Simulation summary

At the r2SCAN level, the carbon-oxygen pair (CB–ON) in c-boron nitride (charge +1, C3v symmetry) shows an average C–N bond length over 3 bonds to the defect C of 1.449 angstrom, an average O–B bond length over 3 bonds to the defect O of 1.534 angstrom and a net spin magnetic moment of 1 Bohr magnetons.